Task: estimate the HISS result for an O dangling bond (backed by one Si) near the interface of SiO2 on 3C-SiC(001) (3.6 Å into the amorphous SiO2 from interface 1, Fermi level at the VBM of 3C-SiC, against H2 molecules) (remark: one site in one model; its depth differs with its charge; not checked against measurements).
Answer: E_form(q = -1) with respect to the H-passivated site 5.08 eV

Task: estimate the HISS result for an unsaturated bond on a Ge atom bonded to three O atoms, close to the interface of GeO2 on Ge(110) (2.0 Å into the amorphous GeO2 from interface 2, Fermi level at the VBM of Ge, against H2 molecules) (remark: one site in one model; not checked against measurements).
Answer: E_form(q = +1) with respect to the H-passivated site 1.33 eV, E_form(q = 0) with respect to the H-passivated site 1.33 eV and E_form(q = -1) with respect to the H-passivated site 2.17 eV